Computed values

[DFT-r2SCAN] Y3Co2Si4 in C2/m: volume scaling exponent of the magnetic moment = 4.60, bulk modulus = 106 GPa
[DFT-r2SCAN] Rh3IrPt12 in P4/mmm: volume scaling exponent of the magnetic moment = 21.2, bulk modulus = 262 GPa